{"compound": "GaSe2", "space_group": "P-1", "system": "2D sheet, 4-layer-thick film", "method": "DFT-LDA", "theoretical band gap [eV]": 0.31}
{"compound": "Hf3ZrMn4Rh4Ge4", "space_group": "P-43m", "method": "SOGGA11", "theoretical band gap [eV]": 0.16}
{"compound": "Nb12BiSb3", "space_group": "Fm-3", "method": "GGA-PBEsol", "theoretical band gap [eV]": 0.00}
{"compound": "MgLaSc2Pd4", "space_group": "R-3m", "system": "(11-20) face, t_film = 11.4 Å", "method": "HSE03", "theoretical band gap [eV]": 0.00}
{"compound": "MgZn2S2Te", "space_group": "Imm2", "system": "(100) face, t_film = 10.0 Å", "method": "HSE06 hybrid DFT", "theoretical band gap [eV]": 2.54}
{"compound": "NbZn", "space_group": "P4/nmm", "method": "PBEsol+DMFT", "theoretical band gap [eV]": 0.00}
{"compound": "TaIrSi", "space_group": "Pnma", "system": "(001) face, t_film = 3.6 Å", "method": "GGA-PBEsol", "theoretical band gap [eV]": 0.00}
{"compound": "Cu3Au-type MnPd3", "system": "(111) face, t_film = 4.4 Å", "method": "HSE06 hybrid DFT", "theoretical band gap [eV]": 0.00}
{"compound": "TaMoN2", "space_group": "P-6m2", "system": "(11-20) face, t_film = 7.2 Å", "method": "HSE06 hybrid DFT", "theoretical band gap [eV]": 0.00}
{"compound": "Pd8SbTe2", "space_group": "C2/m", "system": "(100) face, t_film = 14.2 Å", "method": "optPBE-vdW", "theoretical band gap [eV]": 0.00}
{"compound": "TiIr8", "space_group": "I4/mmm", "system": "(110) face, t_film = 17.2 Å", "method": "DFT-LDA", "theoretical band gap [eV]": 0.00}
{"compound": "Li14MnCuO9", "space_group": "P3", "method": "PBEsol+DMFT", "theoretical band gap [eV]": 0.00}
{"compound": "BaSrUNiO6", "space_group": "F-43m", "method": "HSE06 hybrid DFT", "theoretical band gap [eV]": 3.28}
{"compound": "La3Ag4Sn2Ge2", "space_group": "C2/m", "system": "(110) face, t_film = 6.5 Å", "method": "GGA-PBEsol", "theoretical band gap [eV]": 0.00}
{"compound": "AgCu7", "space_group": "I4/mmm", "system": "(100) face, t_film = 9.1 Å", "method": "HSE06 hybrid DFT", "theoretical band gap [eV]": 0.00}
{"compound": "In3Al2AsSb4", "space_group": "I-4m2", "system": "(100) surface, 8.9 Å film", "method": "HSE06 hybrid DFT", "theoretical band gap [eV]": 1.07}